Calculated properties

Within r2SCAN+DMFT at 600 K with a fixed double counting, MnPtZn2 [Fm-3m] (double counting: fixed, bands: r2scan, kelvin: 600) is found to have a resistivity change with the assumed scattering rate scaled by 0.1 of 1 %, a S²σ (paramagnetic, DMFT, T = 600 K) of 0.1 μW/(cm K²) and a κel (DMFT, PM phase, T = 600 K) of 9.1 W/mK.
Within hybrid DFT (HSE06), In4GeSe4 [Pa-3] is found to have a computed minimum vertical gap between the valence and conduction bands of 1.47 eV.
Mn5B3 [I4/mcm] was studied in DFT (r2SCAN), where its theoretical density equals 7.00 g/cm^3, its energy relative to competing phases equals 42 meV/atom, its energy of cohesion equals 4.65 eV atom⁻¹ and its total density of states (TDOS) at EF equals 0.39 per eV per atom.
Within DFT (PBEsol), CoRu3 [P-6m2] is found to have an average transport spin polarization P (phonon scattering only) of -2 %, a largest phonon-limited transport spin polarisation along any direction of 16 %, a magnitude of the average transport spin polarization (electron–phonon scattering only) of 2 % and a phonon contribution to the resistivity at T = 300 K along the best-conducting axis of 9.41 μΩ-cm.
Within DFT (r2SCAN), ZnSiAsP [I212121] is found to have a theoretical density of 4.11 g/cm^3, an energy relative to competing phases of 8 meV/atom and an energy of cohesion of 3.43 eV atom⁻¹.
The (114) face of SmCuIn2 [I4/mmm] was studied in DFT (r2SCAN), where its work function φ equals 3.81 eV.
Within r2SCAN+rVV10, MgHgTeSe [R3m] is found to have a bulk modulus K of 44 GPa.
Within DFT (r2SCAN), Zn2GeS4 [I-42m] is found to have a mean atomic volume of 21.2 Å3/atom.
ordered Cd0.8Zn0.2S [R3m] was studied in Boltzmann equation in the hybrid HSE06, where its coherence (tunnelling) conductivity normalised to total κL at 300 K (HSE06 + BTE) equals 1.32 %, its κL anisotropy (max/min) at 300 K from the HSE06 phonon BTE equals 1.07, its κL along the lowest-κ direction at 300 K (HSE06, BTE) equals 9.32 W/mK, its average frequency-normalised phonon broadening at 300 K at the HSE06 level equals 1.4 % and its direction-averaged lattice thermal conductivity κ_lat at 300 K from the HSE06 phonon BTE equals 9.74 W/mK.
Within DFT (r2SCAN), BaSrCoN2 [C2/m] is found to have a mean atomic volume of 19.1 Å3/atom.
Ba3MnTa2O9 [P-3m1] was studied in hybrid DFT (HSE06), where its computed minimum vertical gap between the valence and conduction bands equals 3.57 eV and its computed band gap with SOC equals 3.39 eV.
Within DFT (r2SCAN), Sc2RuCu [P4/mmm] is found to have a majority-minus-minority spin polarisation of the current of 0.00 %, a smallest unscreened plasma frequency for any polarisation direction of 4.58 eV, a highest Drude plasma frequency along any direction of 6.15 eV, a ρλ product of 10.2 10⁻¹⁶ Ω m², a resistivity–mean free path product along the most favorable axis of 8.2 10⁻¹⁶ Ω m² and a resistivity scaling figure of merit ρ0 × λ (worst axis) of 11.6 10⁻¹⁶ Ω m².
ErNi6Si4 [P-6m2] was studied in DFT (r2SCAN), where its formation energy from the elements equals -0.69 eV atom⁻¹.
Ag2HgSnSe2S2 [C2] was studied in hybrid DFT (HSE06), where its computed minimum vertical gap between the valence and conduction bands equals 0.85 eV.
Within DFT (r2SCAN), beta-Ta2H is found to have a plasma frequency anisotropy ωp,mid/ωp,max along the principal axes of 0.93, a total solar absorptance of a smooth, flat surface of 44 %, a daylight transmittance at a film thickness of 200 nm of 0.00 %, a quasi-static Q_LSPR (−ε1/ε2) at 555 nm of 0.00, a R at 555 nm of 50 % and an absolute reflectance anisotropy between polarizations at 555 nm of 2 points.
Within HSEsol, of the electrons alone, at long wavelengths, Sn2MoO6 [P42/mnm] is found to have an optical birefringence of 0.142 and a refractive index (RI) of 2.171.
Within DFT (r2SCAN), orthorhombic Lu2Mo3O12 is found to have a formation energy from the elements of -2.70 eV atom⁻¹.
Within hybrid DFT (HSE06), barium tetragermanate-type BaSi4O9 [P321] is found to have a formation energy from the elements of -2.95 eV atom⁻¹.
Within r2SCAN+rVV10, the (001) face of AgIn2AsSe2 [I-4m2] is found to have an ionization energy of 5.34 eV.
Within r2SCANh, Mg3MoO6 [R3] is found to have a computed minimum vertical gap between the valence and conduction bands of 3.84 eV, a computed band gap with SOC of 3.66 eV, a theoretical density of 4.24 g/cm^3 and an energy relative to competing phases of 48 meV/atom.
Ce2ZnAs4 [P-4m2] was studied in r2SCAN+rVV10 (remark: the magnetic order is undecided), where its net magnetization equals 0.00 μB/atom.
Within isotropic Eliashberg theory in r2SCAN, ScZnAl2 [P4/mmm] is found to have a superconducting critical temperature Tc from the isotropic Eliashberg equations of 0.0 K.
Within DFT (r2SCAN), Mn3Se2S4 [P3m1] is found to have a theoretical density of 4.07 g/cm^3, an energy relative to competing phases of 18 meV/atom, an energy of cohesion of 3.69 eV atom⁻¹ and a total density of states (TDOS) at EF of 0.08 per eV per atom.
CePO4 [P6222] was studied in r2SCAN+rVV10, where its theoretical density equals 4.13 g/cm^3, its energy relative to competing phases equals 56 meV/atom and its energy of cohesion equals 6.45 eV atom⁻¹. When it is measured, the density is 4.19 g/cm³ (hexagonal).